- Co2Cu3Al2 in R3m, (11-20) surface, 5.2 Å film: PBEsol (remark: doubtful) DOS spin polarization near EF -44.10 %
- Co2CuAg4Al in P4mm: BEEF-vdW (remark: doubtful) DOS spin polarization near EF -34.19 %